DFT results

| Compound | System | Theory | Remark | Vacuum level at the polarization's positive face minus that at its negative face [eV] |
|---|---|---|---|---|
| freestanding Hf0.5Zr0.5O2 membrane with (001) faces and 3 cation layers, derived from the polar oIII polymorph (Pca2_1) | adsorbate-free, polar along c, Hf and Zr ordered in alternate layers | PBEsol on r2SCAN+rVV10 geometries | not checked against measurements; it may have no barrier to the lower form; only metastable | -2.17 |
| freestanding HfO2 membrane with (001) faces and 2 cation layers, derived from the polar oIII polymorph (Pca2_1) | [001] polar axis, two-sided H2O adsorption, 2 per side per 26 Å² cell, sides defined by the as-cut polarization | r2SCAN on r2SCAN+rVV10 geometries | not checked against measurements; the film left that phase as it relaxed, and what it became depends on the search; sensitive to the arrangement of H | 0.00 |
| freestanding ZrO2 membrane with (011) faces and 8 cation layers, derived from the polar oIII polymorph (Pca2_1) | spontaneous polarization along c, positive termination takes up 2 OH⁻ and negative termination 2 H⁺, both per 38 Å² | r2SCAN on r2SCAN+rVV10 geometries | not checked against measurements; sensitive to the arrangement of H | 0.56 |